Compound & Space group & Case & Theory & Result \\
\hline
Cd$_4$Pd$_2$GaAl & No. 187 & (0001) in-plane biaxial strain of +2.4% & r²SCAN & a 4.506 Å; length of lattice vector c 8.666 Å; ρ 8.272 g/cc; mean nearest-neighbour (NN) spacing 2.724 Å; shortest Pd nearest-neighbour distance 2.602 Å; d$_{max}$ from Pd to its first coordination shell 3.003 Å \\
AgLaSe$_2$ & No. 166 & - & MACE-MPA-0 (machine-learned potential) & modulus of rigidity (Hill average) 15.47 GPa; Hill-averaged Young's modulus 42.08 GPa; elastic constant C$_{11}$ 92.32 GPa; elastic constant C$_{12}$ 44.66 GPa; elastic constant C$_{13}$ 35.94 GPa; elastic constant C$_{33}$ 54.31 GPa \\
BaPdAgBiSb & No. 28 & under 6 GPa & r²SCAN & a 6.705 Å; length of lattice vector b 10.98 Å; length of lattice vector c 6.722 Å; ρ 9.159 g/cc; mean nearest-neighbour (NN) spacing 2.859 Å; shortest Pd nearest-neighbour distance 2.594 Å \\
Sr$_2$TiOsO$_6$ & No. 225 & - & PET-OMat-S (machine-learned potential) & polycrystalline longitudinal sound velocity 6.547 km/s; speed of sound (shear waves, polycrystal) 3.502 km/s; Debye temperature (elastic) 502.2 K \\